[r2SCAN] diffusion of the Sc self-interstitial along the Σ5 (310)[001] symmetric tilt grain boundary in L12 Al3Sc (remark: not checked against measurements; the defect's lowest form includes an antisite, and might come apart): energy change on moving the defect from bulk Al3Sc to the boundary (negative if energetically favourable) = -3.22 eV